Computed values

SOGGA11 run on roquesite (CuInS2), Ag incorporated on the In sublattice (AgIn), substitution level 1/8 (remark: doubtful: it includes the strain energy of another functional's geometry) finished: substitution energy E_sub = 1.48 eV
vdW-DF-C09 run on ZrTaMo2S8 (P-6m2), Se substituting for S (site 1 of 4), 1 in 32 (remark: doubtful: it includes the strain energy of another functional's geometry) finished: substitution energy E_sub = 0.88 eV
SevenNet-l3i5 (machine-learned potential) run on Y2FeZnC (P4/mmm), Cu substituting for Fe, 1 in 6 finished: substitution energy E_sub = 0.52 eV
hybrid DFT (HSE06) run on Ag2CdGeS4 (No. 33), Pb incorporated on the Ge sublattice (PbGe), substitution level 1/4 finished: substitution energy E_sub = 1.24 eV
SCAN run on SrCO3 (No. 44), Si incorporated on the C sublattice (SiC), substitution level 1/8 (remark: doubtful: it includes the strain energy of another functional's geometry) finished: substitution energy E_sub = -1.73 eV
r²SCAN+D3(BJ) run on Hf3Ta2S3Se7 (No. 156), Sb incorporated on the Se sublattice (SbSe) (site 4 of 7), substitution level 1/21 finished: substitution energy E_sub = 2.85 eV
hybrid DFT (HSE06) run on NaIn2GaF6 (No. 225), Al incorporated on the Ga sublattice (AlGa), substitution level 1/4 finished: substitution energy E_sub = -3.58 eV
DFT (PBEsol) run on RuFeIr6 (No. 123), Ni incorporated on the Fe sublattice (NiFe), substitution level 1/4 (remark: doubtful: the cells may be in different spin or electronic states, so their differences needn't come from the stated change) finished: substitution energy E_sub = 0.20 eV